DFT results

formula; system; method; result
chlorinated (0001) surface of α-Al2O3 bearing 5.1 terminal chlorine atoms and 5.1 bridging OH groups per square nanometer; etch step *AlCl + HCl(g) → *AlCl-Cl + H (on 1 O) (HCl splitting its H-Cl bond), 1.37 nm² cell; HSE06-D3(BJ)//r²SCAN+rVV10; "calculated thin-slab bandgap (before the etch step, surface states included) 6.88 eV; highest occupied level of the slab relative to the vacuum level before reaction -9.46 eV; E_LUMO − E_vac of the slab before reaction -2.58 eV; calculated electronic gap of the thin slab model at the TS geometry, counting surface states 6.50 eV; calculated HOMO–LUMO gap of the thin slab with the reaction products adsorbed, including surface states 6.35 eV"
α-cristobalite SiO2(101) with 4.9 single silanols per nm²; "reaction O-AlCl2* + H2O2 → O-AlCl(OOH)* + HCl (co-reactant's ligand exchange; following O-H* + AlCl3 → O-AlCl2* + HCl; the grafted Al is bonded to one O and one OH of the surface), 1.63 nm² cell"; HSE06-D3(BJ)//r²SCAN+rVV10; "calculated electronic gap of the thin slab model with its surface states prior to the reaction step 7.32 eV; highest occupied level of the slab relative to the vacuum level before the reaction -9.05 eV; vacuum-referenced LUMO level of the slab prior to the reaction -1.73 eV; calculated E_gap (thin slab, incl. surface states, TS) 6.04 eV; calculated final-state band gap Eg of the thin slab (with surface states, without any gas-phase product) 7.00 eV; slab HOMO energy vs. vacuum after reaction (any gas-phase product removed) -8.41 eV"